Calculated properties

The (10-10) face of C14 HfFe2 in P63/mmc (12.6 Å film) was studied in MACE-MPA-0 (machine-learned potential), where its surface energy σ equals 2.34 J/m^2.

The (100) surface of BaMnRhP2 in I-4m2 (3.9 Å film) was studied in PBEsol, where its surface energy σ equals 1.35 J/m^2.

Within PBEsol, the (100) face of PdAu2Al6 in Immm (6.3 Å film) is found to have a surface energy σ of 1.36 J/m^2.

Within HSE06, the (100) face of Zr2PdGe2 in P4/mbm (9.9 Å film) (remark: doubtful: it includes the strain energy of another functional's geometry) is found to have a surface energy σ of 1.93 J/m^2.

The (100) face of Ag4Al3 in Immm (6.1 Å film) was studied in EAM (force field), where its surface energy σ equals 1.11 J/m^2.

Within MACE-MPA-0 (machine-learned potential), the (11-20) surface of Ba2CuZn in R3m (8.9 Å film) is found to have a surface energy σ of 0.38 J/m^2.

Within SG4, the (010) surface of MgZn4Se4Te in Imm2 (8.2 Å film) (remark: doubtful: it includes the strain energy of another functional's geometry) is found to have a surface energy σ of 0.35 J/m^2.

Within MACE-MPA-0 (machine-learned potential), the (010) face of SrCaHgP2 in Cmc21 (8.3 Å film) is found to have a surface energy σ of 0.71 J/m^2.

The (010) surface of CaIr2B2 in Fddd (6.9 Å film) was studied in r²SCAN+SOC, where its surface energy σ equals 2.00 J/m^2.

The (110) surface of TiPd2In in Fm-3m (9.0 Å film) was studied in HSE06 (remark: doubtful: it includes the strain energy of another functional's geometry), where its surface energy σ equals 1.41 J/m^2.

The (10-10) face of MgSc4PtCu2 in R-3m (6.7 Å film) was studied in BEEF-vdW (remark: doubtful: it includes the strain energy of another functional's geometry), where its surface energy σ equals 1.32 J/m^2.

The (11-20) face of BaAgZn2 in R-3m (4.5 Å film) was studied in MACE-MPA-0 (machine-learned potential), where its surface energy σ equals 0.57 J/m^2.

The (10-10) face of TaFeGe in P-62m (10.7 Å film) was studied in SevenNet-0 (machine-learned potential), where its surface energy σ equals 2.22 J/m^2.

Within HISS, the (11-20) face of α-gallium(III) oxide (10.0 Å film) (remark: doubtful: it includes the strain energy of another functional's geometry) is found to have a surface energy σ of 1.69 J/m^2.

The (10-10) face of RhPdO2 in R-3m (3.5 Å film) was studied in PBEsol, where its surface energy σ equals 1.28 J/m^2.

The (11-20) surface of Ga2Al3P5 in R3m (5.8 Å film) was studied in r2SCAN, where its surface energy σ equals 1.05 J/m^2.

Within PET-OMat-S (machine-learned potential), the (010) surface of Ga2AlBAs4 in Cm (9.6 Å film) is found to have a surface energy σ of 0.52 J/m^2.

Within r2SCAN, the (100) face of Ba4LaO5 in I4 (12.8 Å film) is found to have a surface energy σ of 0.56 J/m^2.

Within r2SCAN, the (11-20) face of GeSi6C in R3m (9.2 Å film) is found to have a surface energy σ of 1.35 J/m^2.

Within SevenNet-l3i5+D3(BJ) (machine-learned potential), the (010) face of MgY2F8 in C2/m (10.5 Å film) is found to have a surface energy σ of 0.77 J/m^2.

The (10-10) face of CoNi2Ga6 in P-3m1 (13.8 Å film) was studied in PBEsol, where its surface energy σ equals 1.57 J/m^2.

The (0001) face of CrIr3 in P63/mmc (4.3 Å film) was studied in PBEsol, where its surface energy σ equals 2.84 J/m^2.

The (010) surface of In2Al3P3As2 in Cm (6.1 Å film) was studied in PBEsol, where its surface energy σ equals 0.82 J/m^2.

Within PET-OMat-S (machine-learned potential), the (001) surface of PtCuZn3 in C2/c (6.5 Å film) is found to have a surface energy σ of 0.92 J/m^2.